Calculated properties

A neutral tin monovacancy (site 2 of 2) in SnSSe (space group R3m) (24-atom cell) was studied in DFT-LDA (remark: doubtful: the moment doesn't fit the electron count, so bands are partly filled on this k-mesh), where its computed E_LUMO − E_HOMO equals 0.000 eV.